We ran r2SCAN on interstitial O near the interface of SiO2 on the polar faces of GaN (0.1 Å into the GaN from interface 1, the Ga face, (0001), of GaN against SiO2, bonded to 2 Si at charge 0, bonded to 2 Ga at charge -2) (remark: one site in one model; shallow levels aren't counted; the defect moves or rebonds away from this site) and found that its stable charge state at the VBM of GaN is 0.00 e and its q (E$_{F}$ at GaN CBM) is -2 e.